First-principles data

Calculations on the reaction Ti(CH3CH(CH3)O)4* → Ti(CH3CH(CH3)O)3(CH3C(CH3)O)* + H* on Si-terminated C54-TiSi2(111) precovered with 13.2 H per nm² (1.82 nm² cell) with harmonic transition-state theory on rev-vdW-DF2 (remark: this method missed its lab check on clean surfaces' barriers; the layer has a lower arrangement that the search missed; the surface itself rearranges; the layer rearranges into a higher form than its reference, and a lower one may exist; the search may have missed a lower arrangement of the layer; may include a further rebuilding of the surface; may be too fast, as any rise to the separated fragments isn't counted) yield a log10 of the probability of reaction per impinging gas molecule at 300 °C, provided the layer does not block it of -5.2. Calculations on a Ga atom (bonded to 5 O; to 4 O without the defect; 2.36 Å from the defect) at interstitial H (charge -1; as a hydroxyl; nearest metals Ga at 2.4 Å, Ga at 2.5 Å, Ga at 2.5 Å, Ga at 2.6 Å and Zn at 2.6 Å) in amorphous Ga-Zn oxide (Ga:Zn = 5:1) with DFT (r2SCAN) (remark: such values missed their lab check; a learned potential made the glass; metals trap two of the electrons; includes a lasting rearrangement of the glass) yield a ⁷¹Ga quadrupolar coupling constant C_Q of -22.2 MHz and a η_Q of 0.35. With DFT (PBEsol), we obtain for Cu_3 on Cl-terminated Si(100)-(2×1), one Cl per dimer atom (most favorable adsorption geometry found, cluster unreacted with the surface) (remark: the same calculation in r2SCAN+rVV10 missed its lab check; an atom lies within the surface; includes the cost of raising sunken adatoms to the surface; rests on an intact structure that is metastable against reacting with the surface; the flat form isn't level) a −E_form per atom of the adsorbed cluster, relative to isolated adatoms (positive = stable) of 0.30 eV and a detachment energy of one atom to an isolated adatom of 0.61 eV. With HSE06 on r2SCAN geometries, we obtain for an O atom (bonded to 2 In and 2 Ga; 3.66 Å from the defect) at an O vacancy (charge +2; the missing O was bonded to 1 In, 1 Ga and 1 Zn; nearest metals In at 2.1 Å, Ga at 2.4 Å, Zn at 2.7 Å, Ga at 3.6 Å and Ga at 3.7 Å) in non-crystalline InGaZnO4 formed by cooling at 3 kelvin per picosecond (remark: such values missed their lab check; a learned potential made the glass; includes a lasting rearrangement of the glass) a ¹⁷O quadrupolar coupling constant C_Q of 4.01 MHz. Calculations on the Mo3Si(110) surface reaction MoF4* → MoF3* + F* (Si-terminated slab, 17.7 at./nm² of preadsorbed Si) (slab cell with a surface area of 1.35 nm²) with r2SCAN+rVV10//rev-vdW-DF2 (remark: this method puts whole depositions too far uphill; the surface itself rearranges; an adsorbed state may be short-lived; the search may have missed a lower arrangement of the layer) yield a reaction energy with each species adsorbed separately of -1.52 eV. Calculations on the Mn–Ca complex (Mn_Ga–Ca_Ga) in wurtzite gallium nitride (P6_3mc) (charge -1, spin 2, about Cs symmetry, nucleus: Ga with 4 N at 1.91 to 1.97 Å, 3.22 Å from the atom with the most spin, mean of 2 alike) with r2SCAN on HSE06 geometries (remark: the sign means little, as η is near 1) yield a ⁶⁹Ga quadrupole coupling constant of 9.86 MHz. With RPBE//rev-vdW-DF2, we obtain for the reaction Rh(EtCp)(chd)* + O* → Rh(cyclo[C(CHCH3)CHCHCHCH])(chd)* + OH* on Rh(211) precovered with 7.9 O per nm² (1.78 nm² cell, chd: 1,3-cyclohexadiene) (remark: the layer rearranges into a higher form than its reference, and a lower one may exist; the clean surface's cell may differ in width; it binds differently on the clean surface) a change in transition-state energy from the clean surface, with both energies relative to the gas of 2.08 eV. With DFT (r2SCAN), we obtain for InSb:S (F-43m, N_S = 4.5×10²⁰ cm⁻³, 3.12% of Sb sites) (periodic impurity array (q = 0), undoped r2SCAN+rVV10 latt. params., w/o SOC) (remark: the same calculation in HSE06 missed its lab check) a calculated E_g(charged) − E_g(neutral) for the undoped host with as many extra electrons in jellium of -0.002 eV.